- Al₃PAsSb (P3m1): PET-OMat-S (machine-learned potential) (remark: without LO-TO splitting) highest Γ-point phonon frequency 409 1/cm